TiAg2Al9 (space group P4/mmm), Ga substituting for Al (site 4 of 4), 5.56% Ga by LDA → D(E) averaged from about 0.4 eV below to about 0.4 eV above EF 0.399 states/eV per atom
NiPdPt₂Fe₆ (space group P4mm, No. 99), Ga_Pt defect (site 2 of 2), 25% Ga by PBEsol → D(E) averaged from about 0.4 eV below to about 0.4 eV above EF 0.946 states/eV per atom, spin polarisation in the vicinity of the Fermi level -35.18 %, M_tot per cell 33.86 μB, maximum local spin moment 2.817 μB
CuRh₅Sc₂B₂ (space group P4/mbm, No. 127), Li_Cu defect, 1 in 4 by r²SCAN → D(E) averaged from about 0.4 eV below to about 0.4 eV above EF 0.442 states/eV per atom
Al₄NiIrRu₄ (space group P4mm, No. 99) by HSE06 → D(E) averaged from about 0.4 eV below to about 0.4 eV above EF 0.498 states/eV per atom
GaAgTe₂ (space group R3m, No. 160) by LDA → D(E) averaged from about 0.4 eV below to about 0.4 eV above EF 0.266 states/eV per atom
In₃Ir₂Sc₃ (space group P-62m, No. 189) by PBEsol → D(E) averaged from about 0.4 eV below to about 0.4 eV above EF 0.609 states/eV per atom
In₃NiSc₄ (space group P4/mmm, No. 123) by r2SCAN+rVV10 → D(E) averaged from about 0.4 eV below to about 0.4 eV above EF 0.530 states/eV per atom, spin polarisation in the vicinity of the Fermi level 21.72 %, maximum local spin moment 0.433 μB
Pd₈Fe₂Sb (space group C2/m, No. 12) by HSE03 → D(E) averaged from about 0.4 eV below to about 0.4 eV above EF 0.424 states/eV per atom, spin polarisation in the vicinity of the Fermi level -38.71 %, maximum local spin moment 3.748 μB
SnZnBa (space group Cmcm, No. 63) by r²SCAN → D(E) averaged from about 0.4 eV below to about 0.4 eV above EF 0.283 states/eV per atom
NbTaHf (space group P3m1, No. 156), substitutional vanadium on the Nb site, 1 in 9 by r²SCAN → D(E) averaged from about 0.4 eV below to about 0.4 eV above EF 1.207 states/eV per atom
In₄Ag₂Au₃ (space group P3m1, No. 156), neutral In_Ag defect (10-fold site), 36-atom cell by optB88-vdW → D(E) averaged from about 0.4 eV below to about 0.4 eV above EF 0.346 states/eV per atom
Ta₂ZrSiC₄ (space group P3m1, No. 156), Y_Zr defect, 1 in 4 by r2SCAN+SOC → D(E) averaged from about 0.4 eV below to about 0.4 eV above EF 0.399 states/eV per atom
In₄Pd₅Pt₄ (space group P-1, No. 2), Zn_In defect, 1 in 8 by PBEsol → D(E) averaged from about 0.4 eV below to about 0.4 eV above EF 0.424 states/eV per atom
L12 Ru₃Nb (space group Pm-3m, No. 221), Si_Nb defect, 12.5% Si by r²SCAN → D(E) averaged from about 0.4 eV below to about 0.4 eV above EF 1.035 states/eV per atom
AlRuMo (space group I4mm, No. 107), Zn_Al defect, 1 in 9 by HSE06 → D(E) averaged from about 0.4 eV below to about 0.4 eV above EF 0.407 states/eV per atom
ScLaP (space group I4/mmm, No. 139), Zr_Sc defect, 25% Zr by HSE06 → D(E) averaged from about 0.4 eV below to about 0.4 eV above EF 0.822 states/eV per atom
AuCu₃Ir₄Ba₈ (space group R3m, No. 160) by LDA → D(E) averaged from about 0.4 eV below to about 0.4 eV above EF 0.638 states/eV per atom
VCuAl (space group P4/nmm), W substituting for V, 1 in 8 by LDA → D(E) averaged from about 0.4 eV below to about 0.4 eV above EF 0.548 states/eV per atom
HfScAs (space group P4/nmm, No. 129) by r²SCAN → D(E) averaged from about 0.4 eV below to about 0.4 eV above EF 0.704 states/eV per atom
Zr₃Se₂Te₄ (space group P-3m1, No. 164), Cl_Se defect, 1 in 8 by r2SCAN+D3(BJ) → D(E) averaged from about 0.4 eV below to about 0.4 eV above EF 0.342 states/eV per atom
Pt₅Se₈Te₂ (space group P-3m1, No. 164) by r2SCAN+D3(BJ)-ATM → D(E) averaged from about 0.4 eV below to about 0.4 eV above EF 0.267 states/eV per atom
CuBaO₂ (space group P3₁21, No. 152), neutral Oᵢ defect, 36-atom cell by v2-sregTM → D(E) averaged from about 0.4 eV below to about 0.4 eV above EF 0.442 states/eV per atom
Al₄RhYGe₂ (space group R-3m, No. 166), Co_Rh defect, 1 in 4 by PBEsol → D(E) averaged from about 0.4 eV below to about 0.4 eV above EF 0.286 states/eV per atom
W₇TaNb (space group Fmm2, No. 42) by SCAN+rVV10 → D(E) averaged from about 0.4 eV below to about 0.4 eV above EF 0.391 states/eV per atom
FePd2Ni5 (space group Pbam), neutral Fe vacancy, 32-atom cell by HSE06 (remark: doubtful: the cells may be in different spin or electronic states, so their differences needn't come from the stated change) → D(E) averaged from about 0.4 eV below to about 0.4 eV above EF 0.306 states/eV per atom, spin polarisation in the vicinity of the Fermi level -37.89 %, M_tot per cell 31.09 μB
IrLi₂I₆ (space group P-31m, No. 162) by PBEsol → D(E) averaged from about 0.4 eV below to about 0.4 eV above EF 0.746 states/eV per atom
YSc2InN (space group P4/mmm) by vdW-DF3-opt2 → D(E) averaged from about 0.4 eV below to about 0.4 eV above EF 0.496 states/eV per atom
fluorite-type CoSi2 (space group Fm-3m), Be substituting for Si, 1 in 32 by HSE06 → D(E) averaged from about 0.4 eV below to about 0.4 eV above EF 0.309 states/eV per atom
In₅Rh₂ (space group C2/m, No. 12), neutral V_In defect (14-fold site), 28-atom cell by HISS → D(E) averaged from about 0.4 eV below to about 0.4 eV above EF 0.249 states/eV per atom
IrCoZn6 (space group Pmm2), neutral Zn vacancy (site 1 of 4), 32-atom cell by rev-vdW-DF2 → D(E) averaged from about 0.4 eV below to about 0.4 eV above EF 0.439 states/eV per atom
W₆NbTa₅ (space group Immm, No. 71) by r²SCAN → D(E) averaged from about 0.4 eV below to about 0.4 eV above EF 0.746 states/eV per atom
SnAu₅ (space group R32, No. 155), Pb_Sn defect, 1 in 4 by PBEsol → D(E) averaged from about 0.4 eV below to about 0.4 eV above EF 0.269 states/eV per atom